Computed values

Calculations on Bi3As5 (R3m) with PBEsol yield a D(E) averaged from about 0.4 eV below to about 0.4 eV above E$_F$ of 0.214 states/eV per atom and a mixing energy relative to Bi and As in the R$\bar{3}$m structure of 12.39 meV per atom. With rev-vdW-DF2, we obtain for SnGeSe$_2$ (P2$_1$/m) a calculated smallest direct gap of 0.728 eV. Calculations on silicon at the phosphorus position (site 1 of 3) in In$_3$Al$_2$P$_3$As$_2$ (Cm) (x_Si = 11.1%) with LDA yield a calculated max. energy gap near E$_F$ of 0.712 eV and a calculated gap between the highest occupied and lowest unoccupied levels of 0.000 eV. Calculations on GeS (11$\bar{2}$0) (R3m) (thickness t = 16.9 Å) with BLYP yield a calculated band gap E$_g$ of 0.68 eV. As measured, bulk GeS (phase not stated) has a band gap of 1.65 eV (indirect, bulk).